Computed values

1. 3C-SiC [F$\bar{4}$3m], Ni$_{\mathrm{Si}}$ center, 3C polytype, charge -1, spin 3/2, about Td symmetry, nucleus: Si with 4 C at 1.88 to 1.89 Å, 6.16 Å from the atom with the most spin, mean of 12 alike: PBEsol on HSE06 geometries integrated spin magnetization in the atom's Voronoi volume 0.003 electrons
2. ferroelectric orthorhombic HfO$_{2}$, Si$_{\mathrm{Hf}}$–V$_{\mathrm{O}}$, charge -3, spin 1/2, on the O site with 3 Hf at a mean 2.10 Å, about C1 symmetry, nucleus: O with 3 Hf at 2.06 to 2.11 Å, 2.93 Å from the atom with the most spin: r2SCAN on HSE06 geometries (remark: the electron may be partly the host's own) integrated spin magnetization in the atom's Voronoi volume 0.022 electrons